{"formula": "GaN", "case": "pair made of a scandium substitutional on gallium and a lithium substitutional on gallium, charge 0, spin 1, about Cs symmetry, nucleus: Ga with 4 N at 1.93 to 1.96 Å, 1.96 Å from the atom with the most spin, mean of 2 alike", "xc": "DFT-HSE06", "remark": "the isotropic part lacks core polarization", "gallium-69 contact hyperfine constant [MHz]": -48.5, "⁶⁹Ga anisotropic hyperfine parameter b (A∥ = a + 2b) [MHz]": 1.45}
{"formula": "β-Ga2O3", "sg": "C2/m, #12", "case": "pair made of a magnesium substitutional on gallium and a germanium substitutional on gallium, charge +1, spin 1/2, on the Ga site with 4 O at a mean 1.84 Å and the Ga site with 6 O at a mean 2.00 Å, about C1 symmetry, nucleus: Ga with 4 O at 1.82 to 1.90 Å, 1.9 Å from the atom with the most spin, the lower in isotropic coupling's size of 2 such", "xc": "DFT-HSE06", "remark": "the isotropic part lacks core polarization", "gallium-69 contact hyperfine constant [MHz]": -55.7, "⁶⁹Ga anisotropic hyperfine parameter b (A∥ = a + 2b) [MHz]": -0.73}
{"formula": "GaAs", "case": "platinum interstitial, charge +1, spin 1/2, about C1 symmetry, nucleus: Ga with 4 As at 2.44 to 2.46 Å, 2.44 Å from the atom with the most spin", "xc": "r2SCAN on HSE06 geometries", "remark": "the isotropic part lacks core polarization; in a test radical the isotropic part was over 25% off the all-electron value", "gallium-69 contact hyperfine constant [MHz]": -33.2, "⁶⁹Ga anisotropic hyperfine parameter b (A∥ = a + 2b) [MHz]": -1.67}
{"formula": "zinc-blende GaP", "sg": "F-43m", "case": "N on P's site next to O on P's site, charge 0, spin 1/2, about Cs symmetry, nucleus: Ga with 4 P at 2.36 Å, 3.89 Å from the atom with the most spin, mean of 2 alike", "xc": "PBEsol on HSE06 geometries", "remark": "the isotropic part lacks core polarization", "gallium-69 contact hyperfine constant [MHz]": 74.5, "⁶⁹Ga anisotropic hyperfine parameter b (A∥ = a + 2b) [MHz]": 4.12}
{"formula": "InGaZnO4", "sg": "P2/m", "case": "N on O's site next to N on O's site, Ga and Zn ordered in rows, charge +1, spin 1/2, on the O site with 2 Ga and 2 Zn at a mean 1.99 Å and the O site with 2 Ga and 2 Zn at a mean 1.99 Å, about C2h symmetry, nucleus: Ga with 3 O at 1.80 to 1.87 Å and 1 N at 1.85 Å, 1.85 Å from the atom with the most spin, mean of 2 alike", "xc": "DD-PBE0 on HSE06 geometries", "remark": "the isotropic part lacks core polarization", "gallium-69 contact hyperfine constant [MHz]": -57.9, "⁶⁹Ga anisotropic hyperfine parameter b (A∥ = a + 2b) [MHz]": 2.02}
{"formula": "alpha-Al2O3", "sg": "R-3c", "case": "Ga on Al's site next to interstitial O, charge +1, spin 1/2, about C1 symmetry, nucleus: Ga with 5 O at 1.82 to 2.07 Å, part of the defect, 2.5 Å from the atom with the most spin", "xc": "PBEsol on HSE06 geometries", "remark": "the isotropic part lacks core polarization", "gallium-69 contact hyperfine constant [MHz]": -9.36, "⁶⁹Ga anisotropic hyperfine parameter b (A∥ = a + 2b) [MHz]": -0.63}